DFT results

When orthorhombic GaAl2BP4 (Pmm2) is calculated with GGA-PBEsol, the lowest q = 0 optical phonon frequency ν_opt (minus sign if imaginary) is 97.54 1/cm.

We ran r2SCAN+D3(BJ)-ATM on tetragonal YSc4N5 (I4/m) and found that its lowest q = 0 optical phonon frequency ν_opt (minus sign if imaginary) is 199.4 1/cm.

We ran PET-OMat-S (machine-learned potential) on SrFeNO2 (P4/mmm) and found that its lowest q = 0 optical phonon frequency ν_opt (minus sign if imaginary) is 123.9 1/cm.

When wurtzite AlAs (P63mc) (on the lattice of GaAs) is calculated with GGA-PBEsol, the lowest q = 0 optical phonon frequency ν_opt (minus sign if imaginary) is 66.03 1/cm.

When rock-salt calcium sulfide (uniaxial ε_[001] = +2%, ε⊥ = 0) is calculated with GGA-PBE, the lowest q = 0 optical phonon frequency ν_opt (minus sign if imaginary) is 183.0 1/cm, the average high-frequency dielectric constant is 4.951, the long-wavelength index of refraction (isotropic average) is 2.225 and the refractive index difference ne − no is -0.011.

When rhombohedral copper chromium disulfide (CuCrS2) (R3m) (+1% isotropic strain within the (0001) plane) is calculated with r2SCAN meta-GGA, the lowest q = 0 optical phonon frequency ν_opt (minus sign if imaginary) is 82.32 1/cm.

When tetragonal Si2GeSn (P-4m2) (-2% isotropic strain within the (001) plane) is calculated with DFT-LDA, the lowest q = 0 optical phonon frequency ν_opt (minus sign if imaginary) is 69.25 1/cm.

We ran DFT-LDA on alpha-tin monoxide (-2.25% isotropic strain within the (001) plane) and found that its lowest q = 0 optical phonon frequency ν_opt (minus sign if imaginary) is 118.6 1/cm.

When monoclinic InGa5Al2P8 (Cm) is calculated with GFN1-xTB (tight binding), the lowest q = 0 optical phonon frequency ν_opt (minus sign if imaginary) is 47.25 1/cm.

When trigonal ScYAl2O6 (P-3m1) is calculated with r2SCAN meta-GGA, the lowest q = 0 optical phonon frequency ν_opt (minus sign if imaginary) is 126.1 1/cm.

We ran GGA-PBEsol on cesium silver antimony chloride double perovskite (Fm-3m) and found that its lowest q = 0 optical phonon frequency ν_opt (minus sign if imaginary) is 18.60 1/cm, its average high-frequency dielectric constant is 4.845, its long-wavelength index of refraction (isotropic average) is 2.201 and its refractive index difference ne − no is 0.000.

When monoclinic Ge3Si7 (Cm) is calculated with Tersoff (force field), the lowest q = 0 optical phonon frequency ν_opt (minus sign if imaginary) is 97.25 1/cm.

When cubic magnesium stannide (Mg2Sn) (Fm-3m) (using the Mg2Pb cell parameters) is calculated with r2SCAN meta-GGA, the lowest q = 0 optical phonon frequency ν_opt (minus sign if imaginary) is 183.1 1/cm.

We ran r2SCAN meta-GGA on L10 CoNi (P = 15 GPa) and found that its lowest q = 0 optical phonon frequency ν_opt (minus sign if imaginary) is 217.1 1/cm.

When wurtzite cadmium selenide is calculated with GGA-PBEsol, the lowest q = 0 optical phonon frequency ν_opt (minus sign if imaginary) is 29.82 1/cm.

When rhombohedral ScAlB2N4 (R3m) is calculated with GGA-PBEsol, the lowest q = 0 optical phonon frequency ν_opt (minus sign if imaginary) is -53.81 1/cm, the average high-frequency dielectric constant is 6.432, the long-wavelength index of refraction (isotropic average) is 2.536 and the refractive index difference ne − no is -0.093.

We ran MACE-MPA-0 (machine-learned potential) on TiTaN2 (R-3m) and found that its lowest q = 0 optical phonon frequency ν_opt (minus sign if imaginary) is 84.07 1/cm.

We ran PET-MAD-S 1.6 (machine-learned potential) on rhombohedral sodium yttrium fluoride (NaYF4) (R-3m) and found that its lowest q = 0 optical phonon frequency ν_opt (minus sign if imaginary) is 113.3 1/cm.

We ran PET-OMAD-S (machine-learned potential) on orthorhombic W2MoSi6 (C222) and found that its lowest q = 0 optical phonon frequency ν_opt (minus sign if imaginary) is 146.0 1/cm.

We ran SevenNet-0 (machine-learned potential) on cubic Ba2ZrTiO6 (Fm-3m) and found that its lowest q = 0 optical phonon frequency ν_opt (minus sign if imaginary) is 88.70 1/cm.

We ran CHGNet 0.3.0 (machine-learned potential) on rhombohedral SrCaO2 (R-3m) (P = 4 GPa) and found that its lowest q = 0 optical phonon frequency ν_opt (minus sign if imaginary) is 124.8 1/cm.

We ran GGA-PBE on Ba2SnTiO6 (P4/mmm) (+3% biaxial strain in the (001) plane) and found that its lowest q = 0 optical phonon frequency ν_opt (minus sign if imaginary) is -288.0 1/cm.

When anatase titanium dioxide (+2% isotropic strain within the (001) plane) is calculated with r2SCAN meta-GGA, the lowest q = 0 optical phonon frequency ν_opt (minus sign if imaginary) is 128.5 1/cm.

We ran GGA-PBEsol on orthorhombic SnSi3 (Fmm2) ([001] axis strained uniaxially by +1%) and found that its lowest q = 0 optical phonon frequency ν_opt (minus sign if imaginary) is 89.36 1/cm.

When tetragonal Sr2SnTiO6 (I4/m) is calculated with GGA-PBEsol, the lowest q = 0 optical phonon frequency ν_opt (minus sign if imaginary) is -40.89 1/cm, the average high-frequency dielectric constant is 4.986, the long-wavelength index of refraction (isotropic average) is 2.233 and the refractive index difference ne − no is 0.019.

When 4H hexagonal silver ([1-100] axis strained uniaxially by -0.75%) is calculated with MACE-MPA-0 (machine-learned potential), the lowest q = 0 optical phonon frequency ν_opt (minus sign if imaginary) is 44.63 1/cm.

When trigonal InGaPSb (P3m1) is calculated with GGA-PBE, the lowest q = 0 optical phonon frequency ν_opt (minus sign if imaginary) is 44.61 1/cm.

When AlGaB2As4 (P-42m) (on the lattice of AlGaB2P4) is calculated with MACE-MPA-0 (machine-learned potential), the lowest q = 0 optical phonon frequency ν_opt (minus sign if imaginary) is 40.28 1/cm.

We ran r2SCAN meta-GGA on bismuth-I and found that its lowest q = 0 optical phonon frequency ν_opt (minus sign if imaginary) is 87.57 1/cm.

We ran SevenNet-0 (machine-learned potential) on Cu3Mn3BiSb2 (P3m1) and found that its lowest q = 0 optical phonon frequency ν_opt (minus sign if imaginary) is 26.80 1/cm.

We ran SevenNet-l3i5 (machine-learned potential) on BaHgSe2 (R-3m) and found that its lowest q = 0 optical phonon frequency ν_opt (minus sign if imaginary) is 44.08 1/cm.

When trigonal TiTaWCo9 (P3m1) is calculated with EAM (force field), the lowest q = 0 optical phonon frequency ν_opt (minus sign if imaginary) is 61.91 1/cm.